r²SCAN with independent particles and HSE06's gap predicts that GaGeO3 in P-31m (gap: HSE06, wavelength: 220, thickness: 500) has a spread of the onset of absorption between polarisations of 0.84 eV, an absorption coefficient at 220 nm of 17.33 per μm, a limiting solar efficiency of a film 500 nm thick of 0.0 %, an electronic permittivity by independent particles of 3.49 and a Abbe number of 32.5.
r²SCAN with independent particles and HSE06's gap predicts that CuBe2GaSe4 in I-4 has a spread of the onset of absorption between polarisations of 0.01 eV and an electronic permittivity by independent particles of 6.40.
r²SCAN with independent particles and HSE06's gap gives rhombohedral LiCa3RuO6 in R-3c (gap: HSE06, wavelength: 193, thickness: 500) a spread of the onset of absorption between polarisations of 0.02 eV, an absorption coefficient at 193 nm of 19.99 per μm, a limiting solar efficiency of a film 500 nm thick of 5.6 %, an electronic permittivity by independent particles of 4.71 and a Abbe number of 7.3.
r²SCAN with independent particles and r²SCAN's gap predicts that trigonal Pb2(BO3)Br in P321 (gap: own, wavelength: 589, thickness: 500) has a spread of the onset of absorption between polarisations of 0.36 eV, an absorption coefficient at 589 nm of 0.00 per μm, a limiting solar efficiency of a film 500 nm thick of 0.2 %, an electronic permittivity by independent particles of 4.25 and a Abbe number of 16.0.
r²SCAN with independent particles and HSEsol's gap gives CuGaTeS in Cc (gap: own, wavelength: 1000, thickness: 500) a spread of the onset of absorption between polarisations of 0.23 eV, an absorption coefficient at 1000 nm of 0.00 per μm, a limiting solar efficiency of a film 500 nm thick of 23.9 % and an electronic permittivity by independent particles of 8.49.
r²SCAN with independent particles and HSE06's gap predicts that tetragonal Ag2InBS4 in I-4 (gap: HSE06, wavelength: 248, thickness: 500) has a spread of the onset of absorption between polarisations of 0.12 eV, an absorption coefficient at 248 nm of 47.00 per μm, a limiting solar efficiency of a film 500 nm thick of 10.9 % and an electronic permittivity by independent particles of 6.37.
r²SCAN with independent particles and r²SCANh's gap predicts that rhombohedral KInO2 in R-3m (gap: own, wavelength: 589, thickness: 500) has a spread of the onset of absorption between polarisations of 0.03 eV, an absorption coefficient at 589 nm of 0.00 per μm, a limiting solar efficiency of a film 500 nm thick of 0.0 %, an electronic permittivity by independent particles of 3.49 and a Abbe number of 30.4.
r²SCAN with independent particles and HSE06's gap gives tetragonal Ga2SiTe in I-42d (gap: HSE06, wavelength: 2000, thickness: 500) a spread of the onset of absorption between polarisations of 0.10 eV, an absorption coefficient at 2000 nm of 0.00 per μm, a limiting solar efficiency of a film 500 nm thick of 21.9 % and an electronic permittivity by independent particles of 11.51.
r²SCAN with independent particles and HSE06's gap gives Zn2Ti3O8 in P63mc (gap: HSE06, wavelength: 450, thickness: 500) a spread of the onset of absorption between polarisations of 0.01 eV, an absorption coefficient at 450 nm of 0.00 per μm, a limiting solar efficiency of a film 500 nm thick of 0.0 %, an electronic permittivity by independent particles of 4.80 and a Abbe number of 22.5.
r²SCAN with independent particles and HSE06's gap gives LuZn3As3 in P63/mmc (gap: HSE06, wavelength: 589, thickness: 500) a spread of the onset of absorption between polarisations of 0.06 eV, an absorption coefficient at 589 nm of 6.21 per μm, a limiting solar efficiency of a film 500 nm thick of 9.5 % and an electronic permittivity by independent particles of 12.16.
r²SCAN with independent particles and G0W0's gap predicts that beta-magnesium molybdate (gap: G0W0, wavelength: 589, thickness: 500) has a spread of the onset of absorption between polarisations of 0.21 eV, an absorption coefficient at 589 nm of 0.00 per μm, a limiting solar efficiency of a film 500 nm thick of 0.0 %, an electronic permittivity by independent particles of 3.34 and a Abbe number of 47.5.
r²SCAN with independent particles and HSE06's gap predicts that chalcopyrite silver gallium telluride (gap: HSE06, wavelength: 440, thickness: 500) has a spread of the onset of absorption between polarisations of 0.16 eV, an absorption coefficient at 440 nm of 41.34 per μm, a limiting solar efficiency of a film 500 nm thick of 29.3 % and an electronic permittivity by independent particles of 9.18. Measurements on it find an electronic permittivity of 11.86 (in the basal plane, 300 K).
r²SCAN+U with independent particles and r²SCAN+U's gap gives monoclinic HfV2O6 in C2/m a spread of the onset of absorption between polarisations of 0.51 eV, an electronic permittivity by independent particles of 4.87, an absorption coefficient at 589 nm of 4.70 per μm and a limiting solar efficiency of a film 30 nm thick of 5.1 %.